DFT results

(110) surface of GaAs capped with one OH on each top-layer Ga and one H on each top-layer As, etch step *Ga + *OH + HF(g) + NH3(g) → *Ga-F + H2O(g) + NH3(g) (HF turning OH into H2O, with NH3 as the proton's relay), 1.35 nm² cell / r2SCAN+rVV10 (remark: the surface is metastable, as it has a lower form) / length of the new Ga-F bond in the product: 1.79 Å